Calculated properties

When Cu3CoTi4 (I4mm, no. 107) is calculated with PET-OMat-S (machine-learned potential), the ΔE_f is -0.16 eV/atom.
When Ir5CrV4 (P4/mmm, no. 123) is calculated with r2SCAN-L (remark: doubtful: it includes the strain energy of another functional's geometry), the ΔE_f is -0.43 eV/atom.
We ran HSE06 on MgLi2SiS4 (I-42m) and found that its ΔE_f is -1.26 eV/atom.
When SnGe3Si3 (R3m) is calculated with HSE06, the ΔE_f is 0.07 eV/atom.
Experiment gives K2NbCl6 (Fm-3m) a formation enthalpy of -1594 kJ/mol. When K2NbCl6 (P-3m1) is calculated with MACE-MPA-0 (machine-learned potential), the ΔE_f is -1.71 eV/atom.
When Ag2Sr2Ge (C2/c, no. 15) is calculated with r2SCAN, the ΔE_f is -0.39 eV/atom.
We ran optB88-vdW on NbTi2Si2 (P4/mbm, no. 127) and found that its ΔE_f is -0.69 eV/atom.
We ran rev-vdW-DF2 on PtSn2Se6 (P-31m, no. 162) and found that its ΔE_f is -0.38 eV/atom.
When Ag4Ca4Te4ICl3 (Cm, no. 8) is calculated with r2SCAN+D3(BJ), the ΔE_f is -1.45 eV/atom.
When ReRa2AgS6 (Fm-3m, no. 225) is calculated with PBEsol, the ΔE_f is -0.80 eV/atom.
When Ge4SeTe2S (Cm, no. 8) is calculated with LDA (remark: doubtful: it includes the strain energy of another functional's geometry), the ΔE_f is -0.18 eV/atom.
When V4Pt5Au (P4/mmm) is calculated with r2SCAN, the ΔE_f is -0.53 eV/atom.
We ran vdW-DF-cx on Ir3Ca5S4O8 (Amm2, no. 38) (remark: doubtful: it includes the strain energy of another functional's geometry) and found that its ΔE_f is -1.78 eV/atom.
When Ag3Cu7 (P4/mmm) is calculated with vdW-DF2 (remark: doubtful: it includes the strain energy of another functional's geometry), the ΔE_f is 0.14 eV/atom.
When Zn2SnCdTe4 (C2/m, no. 12) is calculated with optPBE-vdW (remark: doubtful: it includes the strain energy of another functional's geometry), the ΔE_f is -0.25 eV/atom.
We ran PET-MAD-S 1.6 (machine-learned potential) on Au3Ge (P63/mmc, no. 194) and found that its ΔE_f is 0.16 eV/atom.
We ran r2SCAN+D3(BJ) on Sb8Se5STe6 (Cm, no. 8) (remark: doubtful: it includes the strain energy of another functional's geometry) and found that its ΔE_f is -0.17 eV/atom.
When Pd2Ta3 (I4/mmm, no. 139) is calculated with r2SCAN, the ΔE_f is -0.31 eV/atom.
We ran r2SCAN+D3(BJ)-ATM+SOC on Sn2Se3Te (Pm, no. 6) (remark: doubtful: it includes the strain energy of another functional's geometry) and found that its ΔE_f is -0.34 eV/atom.
We ran HSE06 on Sc5CO5 (C2/m, no. 12) (remark: doubtful: it includes the strain energy of another functional's geometry) and found that its ΔE_f is -2.99 eV/atom.
We ran PBEsol on SnZnAsSb (I212121, no. 24) and found that its ΔE_f is -0.06 eV/atom.
When AgMoZr6 (C2/m, no. 12) is calculated with PET-OMat-S (machine-learned potential), the ΔE_f is -0.01 eV/atom.
When a sheet of Mo2STe3 (Pmn21) (1 layer) is calculated with r2SCAN+rVV10, the ΔE_f is -0.39 eV/atom.
We ran HSE06 on CrCoP2 (P21/m, no. 11) (remark: doubtful: it includes the strain energy of another functional's geometry) and found that its ΔE_f is -0.24 eV/atom.
When Sn4Ir4ZrHf3 (Pm, no. 6) is calculated with r2SCAN, the ΔE_f is -0.61 eV/atom.
When Ga4InP4As (Cm, no. 8) is calculated with PBEsol, the ΔE_f is -0.34 eV/atom.
When Al3NbTi2 (Cmmm, no. 65) is calculated with PBEsol, the ΔE_f is -0.39 eV/atom.
When PtNi2Te3Se3 (R3) is calculated with MACE-MPA-0 (machine-learned potential) (remark: doubtful: it includes the strain energy of another functional's geometry), the ΔE_f is -0.29 eV/atom.
When Ru3Zr2HfGe2Si (Amm2, no. 38) is calculated with PBEsol, the ΔE_f is -0.91 eV/atom.
We ran r2SCAN+D3(BJ)-ATM on MgCd2Zn2Se5 (R3m) and found that its ΔE_f is -0.90 eV/atom.
When Sn13Fe2 (P-1, no. 2) is calculated with LDA (remark: doubtful: it includes the strain energy of another functional's geometry), the ΔE_f is -0.01 eV/atom.
When RuTaPb2O6 (R-3, no. 148) is calculated with r2SCAN+rVV10 (remark: doubtful: it includes the strain energy of another functional's geometry), the ΔE_f is -1.88 eV/atom.